First-principles data

At the DFT (PBEsol) level, Au1 Ir2 Y3 (P4/mmm, No. 123) shows a formation energy of -0.80 eV/atom.